Within PET-OMAD-S (machine-learned potential), As1 In2 P1 (P-4m2) (+3% (001) biaxial strain, out-of-plane dimension fixed) is found to have an energy difference ΔE with respect to the unstrained lattice of 18.13 meV/atom and an average in-plane stress (σxx + σyy)/2 (tensile > 0) of 3.387 GPa.
Within DFT-LDA, a sheet of HfVS4 (+0.8% uniaxial strain in its plane, at right angles to a shortest lattice vector) is found to have a density of electronic states g(E) within roughly 0.2 eV on either side of the Fermi level of 0.542 states/eV per atom, a degree of spin polarisation around EF of 58.04 % and a highest spin magnetic moment among all atomic sites of 0.799 μB.